Computed values

Q: What does r²SCAN give for monoclinic YBC [C2/m]?
A: The magnetization M is 0.00 Bohr magnetons per atom.

Task: estimate the r2SCAN+rVV10, from the optical spectrum result for tetragonal BaBeAs2 [I4/mmm].
Answer: plasma frequency ωp of the free electrons 3.88 eV